Compound & Case & Theory & Remark & Result \\
\hline
amorphous InGaZnO4 with a surface OH density of 6.9 nm⁻² & band of the antisymmetric W-O stretch of O bonded to Ga and W (mixed with the Ga-O stretch of O bonded to Ga and W; one mode per cell) at the reacting site after the step O-H* + O-WF5* → (O)2WF4* + HF (earlier: WF6 binds at O-H and loses F as HF), cell area 1.2 nm² & r2SCAN+rVV10 & not checked against measurements; one small patch, and a learned potential made the glass; the product may have lower forms & surface-normal component of the infrared intensity per cell 7.6 km/mol \\
α-cristobalite SiO2(101) surface with 4.9 single silanol groups per nm² & band of the symmetric N-C stretch of CH3 bonded to N (2 modes per cell) at the reacting site after the step O-H* + HfCp(NMe2)3 → O-Hf(C5H5)(NMe2)2* + HNMe2, cell area 1.6 nm² & GGA-PBEsol & not checked against measurements; the product may have lower forms & surface-normal component of the infrared intensity per cell 37 km/mol \\
otherwise H-covered Ge(001)-2×1 & band of the symmetric stretch of H bonded to B and Ge (mixed with the antisymmetric stretch of H bonded to B and Ge; one mode per cell) at the reacting site after the step B2H6(g) → BH3* + BH3(g) (at the two atoms of one dimer (bare Ge and bare Ge)), 2.6 nm² cell & rev-vdW-DF2 & not checked against measurements; the product may have lower forms & surface-normal component of the infrared intensity per cell 21 km/mol \\
hydroxylated (0001) face of La2O3 in the hexagonal phase with an areal density of 10.0 OH per nm² & band of the La-O stretch of OH bonded to two La and Mo (mixed with the antisymmetric La-O stretch of O bonded to three La and Mo; one mode per cell) at the reacting site after the step O-H* + MoO2Cl2 → O-MoO2Cl* + HCl, cell area 1.2 nm² & r2SCAN+rVV10 & not checked against measurements; one of several forms of this termination; the product may have lower forms & surface-normal component of the infrared intensity per cell 11 km/mol \\
hydroxylated m-HfO2(-111) with 2.3 terminal and 2.3 bridging OH groups per nm² & band of the Al-O stretch of OH bonded to Al and Hf (mixed with the rock of CH2 bonded to Al and C; one mode per cell) at the reacting site after the step O-H* + AlEt3 → O-AlEt2* + C2H6, cell area 1.3 nm² & GGA-PBEsol & not checked against measurements; the product may have lower forms & surface-normal component of the infrared intensity per cell 0.0 km/mol \\
clean (110) surface of molybdenum & band of the twist of CH2 bonded to C and three Mo (mixed with the twist of CH2 bonded to C and two Mo; one mode per cell) at the reacting site after the step Et* → CH2=CH2* + H* (earlier: Et is adsorbed alone), cell area 1.1 nm² & GGA-PBEsol & not checked against measurements; the product may have lower forms & surface-normal component of the infrared intensity per cell 1.5 km/mol \\
OH/H-terminated Si(100)-(2×1) (one of each per dimer, all OH on the same side of the dimer row) & band of the Si-O stretch of OH bonded to Si (2 modes per cell) at the reacting site before the step O-H* + O-MoO2Cl* → (O)2MoO2* + HCl (earlier: MoO2Cl2 binds at O-H and loses Cl as HCl), cell area 1.2 nm² & GGA-PBEsol & not checked against measurements; another conformer than in r2SCAN+rVV10; rough, from few k-points & absolute IR intensity A per cell (E ∥ surface, both directions summed) 110 km/mol \\
GaN(10-10) fully covered with Ga–NH2 and N–H groups (one adsorbate per top-layer Ga or N) & band of the bend of NH bonded to three Ga (the lower in wavenumber of 2 such; one mode per cell) at the reacting site before the step N-H* + HfCl4 → N-HfCl3* + HCl, cell area 1.0 nm² & r2SCAN+rVV10 & not checked against measurements & surface-normal component of the infrared intensity per cell 0.3 km/mol \\